Pb2Se3 [R-3c], (0001) plane strained biaxially by -0.5%; HSE; density of states within about 0.2 eV of the Fermi energy: 0.648 states/eV per atom
BaGa2P2O7 [R32]; SevenNet-l3i5 (machine-learned potential); frequency of the lowest Γ-point optical mode (negative values denote imaginary frequencies): -33.06 1/cm
SiSn [P-3m1], -2% axial strain in the [11-20] direction; CHGNet 0.3.0 (machine-learned potential); energy relative to the unstrained structure: 1.657 meV per atom; σ (uniaxial, tension positive): -0.933 GPa
C10H4Bi2S2 [P21/c]; r2SCAN+D3(BJ); density of states within about 0.4 eV of the Fermi energy: 0.093 states/eV per atom
MnCo2Pd9 [P4/mmm]; GGA-PBEsol; bulk modulus K: 197 GPa
Pd2AlPb [P21/c]; r2SCAN+SOC (remark: doubtful: it includes the strain energy of another functional's geometry); E_form: -0.50 eV per atom
CuZnInSe3 [Cm]; r²SCAN; crystallographic density D_x: 5.548 g/cc; avg. NN distance r_NN: 2.451 Å; a: 7.067 Å; lattice parameter b: 12.21 Å; lattice constant c: 7.075 Å; cell angle beta (conventional cell): 109.5 deg
Ca2GeS3 [C2/c]; LDA (remark: without LO-TO splitting); maximum zone-center phonon frequency (no LO-TO splitting): 279 1/cm